Calculations on a periodically ordered alloy containing 1 As_Ge per 16 Ge lattice sites in germanium (Ge) (space group Fd-3m) (F-43m Ge15As cell, zero net charge, (111)[11-2] shear deformation with all other strains free to relax) with DFT (r2SCAN) yield an energy increase ΔE relative to the unsheared crystal at 38.5% shear strain of 210.7 meV/atom and an energy increase ΔE relative to the unsheared crystal at 42% shear strain of 238.7 meV/atom.
Calculations on elemental ruthenium (Ru) (space group Fm-3m) ((100) equi-biaxial tensile straining with free Poisson relaxation perpendicular to the plane) with DFT (r2SCAN) (remark: run without spin, though a magnetic state lies lower at the highest stress; past the first instability in r2SCAN) yield an E_strain at 6% biaxial strain of 136.3 meV/atom, an E_strain at 8% biaxial strain of 232.6 meV/atom, an E_strain at 10% biaxial strain of 344.0 meV/atom, an E_strain at 11.3% biaxial strain of 419.2 meV/atom, an E_strain at 12% biaxial strain of 461.8 meV/atom and an E_strain at 12.5% biaxial strain of 490.9 meV/atom.